According to DFT (r2SCAN), chlorine incorporated in place of oxygen in a low-density amorphous InGaZnO4 network (mass density 4.75 g/cm³) (charge +1, as a chloride ion, with Cl bonded to Ga at 2.32 Å, In at 2.50 Å) (remark: a learned potential made the glass) has a highest harmonic wavenumber of the defect's atoms, with the host held of 255 cm-1 and a Bader charge of that Cl of -0.59 e.